First-principles data

Crystal & System & Functional & Remark & Result \\
\hline
α-AlF3(01-12) at the pentacoordinated surface site & ligand transfer F* + BCl3 → Cl* + BFCl2, which hands Cl to a top Al atom (originally bonded to 5 F; already with 1 Cl in place of as many F), in-plane supercell area: 1.92 nm2 & ωB97M-V//r2SCAN+rVV10 & not checked against measurements; other bonds change too; the ligand ends on another atom & reaction energy (from the separated reactants to the separated products) -0.31 eV \\
Sn segregated to the Σ3 (112)[1-10] coherent twin STGB in body-centred cubic W & substitutional solute on the W site, 8.13 atoms nm⁻² & DFT-r2SCAN & - & shortest Sn-Sn distance 2.74 Å; shortest Sn-W distance 2.82 Å; Bader charge of the Sn solute -0.08 e; expansion normal to the boundary, relative to the clean one 0.20 Å \\
sandwich of non-crystalline HfO2 between TaN(001) slabs (oxygen content raised by 4.8 atoms per nm²) & Ta atom (bonded to 2 O at 2.01 to 2.02 Å and 4 N at 2.11 to 2.38 Å; bonded to the added O; in the electrode's outer plane) at interstitial O (1.9 Å into the amorphous HfO2 from the electrode's outer plane) in a stack & r2SCAN ΔSCF & atoms' shifts narrowly missed their lab check; one small model of the interface; the stack has a lower, rebuilt form; includes a wider rearrangement of the stack & difference of the Ta 4f binding energy from that of gaseous TaF5 (the solid's counted from the Fermi level, and the gas's from the vacuum level) -11.53 eV; core-level Ta 4f binding-energy shift (relative to the mean line inside the electrode without the defect) 0.33 eV \\
bilayer of GaSe-type Ga2SeTe (Se-Ga-Ga-Te from the bottom) on ZrSe2 midway between AbC AbbA and AbC BccB stacking & stacking notation starts at the bottom, capitals mark anions, common in-plane lattice imposed on the layers & HSE06-D3(BJ) on r2SCAN+rVV10 geometries & not checked against measurements; sensitive to the layer spacing, which this method didn't relax & energy relative to AbC AbbA stacking 39.65 meV per unit cell \\